Calculated properties

According to PBEsol on HSE06 geometries, an O vacancy (charge 0; 0.4 Å into the amorphous HfO2 from the interface; nearest its centre are Zn at 1.7 Å, In at 1.9 Å and Hf at 2.3 Å) in a stack of a-HfO₂/a-In₃GaZn₂O₈ stack (remark: atoms' shifts narrowly missed their lab check; one small model of the interface) has a defect-induced initial-state Zn 2p CLS of a single atom at 1.7 Å from the centre of the defect of 0.22 eV, a defect-induced initial-state In 3d CLS of a single atom at 1.9 Å from the centre of the defect of -0.24 eV, a defect-induced initial-state Hf 4f CLS of a single atom at 2.3 Å from the centre of the defect of -0.02 eV, a defect-induced initial-state O 1s CLS of a single atom at 2.4 Å from the centre of the defect of -0.11 eV, a defect-induced initial-state O 1s CLS of a single atom at 2.5 Å from the centre of the defect of -0.02 eV and a defect-induced initial-state Hf 4f CLS of a single atom at 2.6 Å from the centre of the defect of -0.23 eV.